{"formula": "SiO adsorbed on Si-terminated MnP-type RhSi(011) (axes b < a < c)", "xc": "RPBE//rev-vdW-DF2", "remark": "the same calculation in rev-vdW-DF2 missed its lab check on binding energies", "harmonic free energy of adsorption at 10 Pa and 200 °C [eV]": -1.16, "harmonic free energy of adsorption at 10 Pa and 300 °C [eV]": -0.91, "harmonic free energy of adsorption at 10 Pa and 400 °C [eV]": -0.66}
{"formula": "a-Al₂O₃ (7.2 OH/nm²)", "case": "N atom (bonded to 2 C, and to Al of the surface) of intact adsorbed imidazole, coverage 0.90 per nm²", "xc": "HSE06 ΔSCF on r2SCAN+rVV10 geometries", "remark": "one small patch, and a learned potential made the glass; the surface is metastable, as it has a lower form", "N 1s binding energy (referenced to the vacuum level of the adsorbate-free surface, calibrated to one measured line) [eV]": 405.55}
{"formula": "amorphous form of InGaZnO₄", "case": "O atom (bonded to 4 Zn at 1.92 to 2.07 Å), defect-free, quenched sample 3", "xc": "r2SCAN with semicore states", "remark": "such values missed their lab check; a learned potential made the glass", "nuclear quadrupole coupling constant C_Q of ¹⁷O [MHz]": -1.96}
{"formula": "oxygen vacancy (V_O) close to the interface between amorphous HfO₂ and amorphous In₃GaZn₂O₈", "case": "5.5 Å into the amorphous In3GaZn2O8 from interface 2, at a site bonded to 1 Ga + 1 In + 1 Zn", "xc": "HSE", "remark": "one site in one model; a metastable level; the glass itself may hold the carrier; this method missed its lab check; includes rebonding", "vertical charge transition level above the VBM of amorphous In₃GaZn₂O₈ (charge +1 → 0) [eV]": 3.09, "ionic relaxation energy in charge state 0 after a vertical transition from charge state +1 [eV]": 0.86, "vertical charge transition level above the VBM of amorphous In₃GaZn₂O₈ (charge 0 → +1) [eV]": 1.00, "ionic relaxation energy in charge state +1 after a vertical transition from charge state 0 [eV]": 1.23, "offset ΔQ of the potential energy minima in the configuration coordinate diagram, +1/0 [amu^½ Å]": 10.8}
{"formula": "ordinary Si-Si bond near the interface between SiO₂ and Si(001) (model 3)", "case": "1.6 Å into the Si from interface 1", "xc": "r²SCAN", "remark": "one site in one model; one charge is only metastable; the same calculation in HSE06 missed its lab check", "trap energy E_T − E_V for the +1/0 transition, referenced to the Si valence band [eV]": -1.22}
{"formula": "Al in place of one Si atom 4.5 Å below the Si-terminated hexagonal MoSi2(10-11) surface", "xc": "rev-vdW-DF2", "z(Al) − z(top atoms of clean surface) [Å]": -4.53, "Al offset from the lattice site [Å]": 0.01, "shortest d(Al–Si) [Å]": 2.56, "shortest d(Al–Mo) [Å]": 2.61, "Bader charge of the aluminum atom [e]": 1.67, "maximal displacement magnitude among host atoms [Å]": 0.06}
{"formula": "O_i defect in amorphous Ga-Zn oxide, cation ratio Ga:Zn = 1:5", "case": "at a site where it rests at charge 0 as a peroxide ion, with O bonded to Zn at 1.93 Å, Zn at 1.95 Å, and O bonded to Zn at 1.95 Å, Ga at 1.98 Å", "xc": "DD-PBE0", "remark": "a learned potential made the glass; not checked against measurements, and a related check on crystals missed; a single hole may be bound too weakly; one site in one model", "(0/−) charge transition level below the CBM [eV]": 0.85, "(−/2−) charge transition level below the CBM [eV]": 2.14, "(0/−) charge transition level above the VBM [eV]": 2.73, "(−/2−) charge transition level above the VBM [eV]": 1.45}
{"formula": "wet-etch step in which aqueous F⁻ breaks the Si-Ge bond of the SiGe cluster model Si(GeH₃)F₂-GeH₃", "case": "3 further explicit waters, etchant at 1 mol/L, associative path", "xc": "PBE0-D3(BJ)/SMD//B3LYP-D4", "remark": "this method missed its lab check", "ΔG_RC relative to isolated reactants (T = 25 °C) [kJ/mol]": 35.2, "ΔG(INT1, adduct) at 25 °C relative to separated reactants [kJ/mol]": 0.6, "ΔG‡(TS2) with respect to the separated reactants for Si–Ge bond scission at 25 °C [kJ/mol]": 47.6, "ΔG(IM2) relative to isolated reactants (bond cleaved, new group on central atom, T = 25 °C) [kJ/mol]": 41.0, "Gibbs free energy change ΔG from the free reactants to the 3rd intermediate (bond broken, central atom bearing a new group) at 25 °C [kJ/mol]": 23.9, "ΔG_TS4 relative to the sum of the isolated reactants (transfer of 2 H, T = 25 °C) [kJ/mol]": 22.8}
{"formula": "amorphous In-Ga-Zn oxide (In:Ga:Zn = 5:1:6)", "case": "O atom (bonded to 3 In and 1 Zn; to 2 In and 2 Zn without the defect; 2.50 Å from the defect) at an O vacancy (charge +2; the missing O was bonded to 2 In and 2 Zn; nearest metals Zn at 1.9 Å, In at 2.2 Å, In at 2.3 Å, Zn at 2.6 Å and Ga at 3.2 Å)", "xc": "r²SCAN", "remark": "such values missed their lab check; a learned potential made the glass; the sign means little, as η is near 1", "nuclear quadrupole coupling constant C_Q of ¹⁷O [MHz]": 2.30, "EFG asymmetry parameter η": 0.90}
{"formula": "pyridine adsorbed on a free monolayer of WSe2", "case": "coverage 0.66 per nm², intact", "xc": "r2SCAN+rVV10", "Q_Bader(adsorbate), net [e]": 0.00, "adsorption-induced change in vacuum level, ΔE_vac [eV]": -0.12}
{"formula": "an isolated pair of neutral K and W atoms", "case": "lowest electronic state found, classical scattering by the repulsive part of the potential, by centre-of-mass energy", "xc": "scalar-relativistic CCSD(T)", "remark": "not checked against measurements; less sure, as one determinant describes the pair poorly", "elastic momentum-transfer cross section Q_m at 100 eV [Å²]": 4.32, "elastic momentum-transfer cross section Q_m at 300 eV [Å²]": 2.65, "elastic momentum-transfer cross section Q_m at 1000 eV [Å²]": 1.43}
{"formula": "polar Pca2₁ Hf₀.₅Zr₀.₅O₂ containing Y on 6.25% of cation sites together with compensating O-site vacancies on 1.56% of O sites", "case": "(111) film at +2% biaxial strain, one quasi-random Hf15Zr15Y2O63 cell, single domain, axis 1 the long one and 3 along the polarization as counted from fluorite", "xc": "r²SCAN", "remark": "not checked against measurements", "effective piezoelectric coefficient d33,f of a clamped film along the film normal [pm/V]": 0.11}